Simulation summary

| compound | symmetry | functional | remark | magnetic moment [μB per atom] |
|---|---|---|---|---|
| NaTaF6 | Fm-3m | DFT-r2SCAN | - | 0.0 |
| Rb₂TeO₃ | C2/m, #12 | DFT-HSE06 | - | 0.0 |
| Pt4Si | P4/nmm | DFT-r2SCAN | - | 0.0 |
| GaAl₃ | Pm3̄m, #221 | DFT-r2SCAN | - | 0.0 |
| NaZnP | P4/nmm | DFT-r2SCAN | - | 0.0 |
| rocksalt ThGe | - | r2SCAN+rVV10 | - | 0.0 |
| CeCoSi₂ | Cmcm, #63 | DFT-r2SCAN | the magnetic order is undecided | 0.0 |
| LuNi₂Al | Fm3̄m, #225 | DFT-PBEsol | - | 0.0 |
| Li₂GeO₃ | Cmc2₁, #36 | DFT-HSE06 | - | 0.0 |
| HgBeTe₂ | I4̄2d, #122 | DFT-r2SCAN | - | 0.0 |
| CsScO₂ | Fd3̄m, #227 | DFT-r2SCAN | - | 0.0 |
| Ta₄NiGe | P4/mcc, #124 | DFT-r2SCAN | - | 0.0 |